Computed values

gas-phase bond cleavage in GeH(SiH3)⁻ yielding Ge(SiH3) + H⁻; ωB97M-V//ωB97X-D3(BJ) (remark: not checked against measurements); 0 K dissociation energy 3.64 eV